DFT results

[r2SCAN] MnFeGe(010) (Pmmn), terminated by MnFeGe over MnFeGe: vacuum work function = 4.51 eV